| compound | space group | system | theory | remark | axial hyperfine parameter b of ⁹¹Zr (defined by A∥ = a + 2b) [MHz] |
|---|---|---|---|---|---|
| monoclinic ZrO2 | P21/c | Si on Zr's site next to interstitial O, charge -1, spin 1/2, about C1 symmetry, nucleus: Zr with 7 O at 2.08 to 2.21 Å, 3.28 Å from the atom with the most spin | DFT-HSE06 | this charge is never the stable one; the isotropic part lacks core polarization | -0.73 |